Task: estimate the PBE result for HgCdSe2 [P3m1] (at 4 GPa).
Answer: computed band gap 0.00 eV

Q: What does PBEsol+D3 give for GaAlS3 [Cm] (on the lattice of GaAlSe3)?
A: The computed band gap is 0.29 eV.

Task: estimate the PBEsol result for PbSnSe2 [Pmm2] (on the lattice of PbSnS2).
Answer: computed band gap 0.00 eV

Q: What does PBE+D3(BJ) give for Al3GaSb4 [P-43m] (-1% biaxial strain in the (001) plane)?
A: The computed band gap is 0.47 eV.